Calculated properties

molybdenum diffusion along the CSL heterointerface of Cu(111) and β-phase Si3N4(0001), 9:1 lattice match, 0° rotation, strains of -0.3% and -0.3% in Si3N4 | RPBE (remark: the same calculation in r2SCAN missed its lab check; an idealized interface) | ΔE_sub of Mo relative to the most stable Mo state there 0.00 eV | relative energy of the substitutional Mo–vacancy pair on Cu sites, referenced to the most stable Mo state there 0.76 eV | excess energy of interstitial or interstitialcy Mo over the most favorable Mo state there 0.22 eV